DFT results

| Crystal | System | Functional | Si-P WBO (bond to leaving group) | net atomic charge of the silicon centre from intrinsic atomic orbitals [e] | IAO charge on the leaving P [e] |
|---|---|---|---|---|---|
| second transition state in the aqueous oxidation of the Si-P bond of SiH2(OH)-PH2 (a cluster model of phosphorus-doped silicon) by H2O2 | 3 further explicit waters, etchant at 1 mol/L, multistep oxidation; at this point: 2 H transfers | ωB97M-V/SMD//B3LYP-D4 | 0.92 | 1.00 | -0.21 |